Calculated properties

rev-vdW-DF2//r2SCAN+rVV10 gives the reaction Zr* + 4 F* + Ga(NMe2)3(g) → Zr vacancy + ZrF3(NMe2)(g) + GaF(NMe2)2(g) at a top Zr atom (originally bonded to 6 F) on (-111) surface of β-ZrF4 (1.80 nm² cell) (remark: r2SCAN+rVV10 missed its lab check on which materials etch) a ΔE_overall per atom removed of 2.42 eV.

rev-vdW-DF2//r2SCAN+rVV10 gives the reaction Hf* + 4 F* + 4 CH3OH(g) → Hf vacancy + Hf(OCH3)4(g) + 4 HF(g) at a top Hf atom (originally bonded to 5 F and 1 O) on amorphous HfO2 with 6.7 F per nm² (1.19 nm² cell) (remark: r2SCAN+rVV10 missed its lab check on which materials etch; one patch of a glass that a learned potential made; the surface is metastable, as it has a lower form) a ΔE_overall per atom removed of 5.18 eV.

r2SCAN+rVV10 predicts that the reaction Y* + 3 F* + TMEDA(g) → Y vacancy + YF3(TMEDA)(g) (TMEDA = tetramethylethylenediamine) at a top Y atom (originally bonded to 8 F) on YF3(010) surface (1.66 nm² cell) (remark: not checked against measurements) has a ΔE_overall per atom removed of 4.23 eV.

rev-vdW-DF2//r2SCAN+rVV10 gives the etch reaction MnCl2(s) + pyridine(g) → MnCl2(py)(g) (py = pyridine) of solid MnCl2 (space group R-3m) (remark: only r2SCAN+rVV10 has a lab check's verdict) a ΔE_overall per atom removed of 0.73 eV.

ωB97M-V//r2SCAN+rVV10 predicts that the reaction Al* + 3 F* + CO(g) → Al vacancy + AlF3(CO)(g) at a top Al atom (originally bonded to 3 F and 3 O) on fluorine-passivated α-Al2O3(0001) with 10.2 fluorine atoms per nm² (in a rebuilt form of the surface, 1.37 nm² cell) (remark: not checked against measurements; the starting site has a lower form; the surface has many rebuilt forms, and lower ones may exist) has a ΔE_overall per atom removed of 3.96 eV.

HSE06-D3(BJ)//r2SCAN+rVV10 gives the etch reaction NiCl2(s) + 2 HBr(g) → NiBr2(g) + 2 HCl(g) of solid NiCl2 (space group R-3m) (remark: only r2SCAN+rVV10 has a lab check's verdict) a ΔE_overall per atom removed of 2.24 eV.

rev-vdW-DF2//r2SCAN+rVV10 gives the reaction Zn* + 2 F* + 2 CF3COOH(g) → Zn vacancy + Zn(CF3COO)2(g) + 2 HF(g) at a top Zn atom (originally bonded to 4 F and 1 O) on fluorinated w-ZnO(10-10) (11.9 F/nm²) (1.34 nm² cell) (remark: r2SCAN+rVV10 missed its lab check on which materials etch; the surface is metastable, as it has a lower form) a ΔE_overall per atom removed of 1.91 eV.

rev-vdW-DF2//r2SCAN+rVV10 predicts that the reaction Mg* + 2 Cl* + 2 CH3OH(g) → Mg vacancy + Mg(OCH3)2(g) + 2 HCl(g) at a top Mg atom (originally bonded to 5 Cl) on MgCl2(10-14) surface (1.56 nm² cell) (remark: r2SCAN+rVV10 missed its lab check on which materials etch) has a ΔE_overall per atom removed of 4.69 eV.

r2SCAN+rVV10 predicts that the etch reaction HfF4(s) + 4 HI(g) → HfI4(g) + 4 HF(g) of solid HfF4 (space group C2/c) has a ΔE_overall per atom removed of 4.03 eV.

r2SCAN+rVV10 predicts that the reaction Ga* + 3 F* + Htfac(g) → Ga vacancy + GaF2(tfac)(g) + HF(g) (tfac = trifluoroacetylacetonate) at a top Ga atom (originally bonded to 3 F and 2 O) on fluorinated β-Ga2O3(010), with 11.6 F per nm² (1.37 nm² cell) (remark: this method missed its lab check on which materials etch; the surface is metastable, as it has a lower form) has a ΔE_overall per atom removed of 4.04 eV.

r2SCAN+rVV10 gives the reaction Al* + 3 F* + SiBr4(g) → AlF2Br(g) + SiFBr3(g) at the added Al atom (originally bonded to 5 F) on α-AlF3(01-12) plus one AlF3 unit (1.92 nm² cell) (remark: this method missed its lab check on which materials etch) a ΔE_overall per atom removed of 3.18 eV.

rev-vdW-DF2//r2SCAN+rVV10 predicts that the etch reaction LaF3(s) + 2 CH3OH(g) → LaF(OCH3)2(g) + 2 HF(g) of solid LaF3 (space group P-3c1) (remark: only r2SCAN+rVV10 has a lab check's verdict) has a ΔE_overall per atom removed of 5.16 eV.